r²SCAN+rVV10 predicts that 1L AlGaSe3 (α-In2Se3 prototype, bottom→top Se-Al-Se-Ga-Se) (reversed form (fourfold metal above) on the polar form's lattice, polar form being the one with its fourfold metal below) (remark: not checked against measurements) has a shortest Al-Se distance (Al with 6 neighbors) of 2.49 Å, a longest Al-Se distance (Al with 6 neighbors) of 2.67 Å, a shortest Ga-Se distance (Ga with 4 neighbors) of 2.33 Å and a longest Ga-Se distance (Ga with 4 neighbors) of 2.45 Å.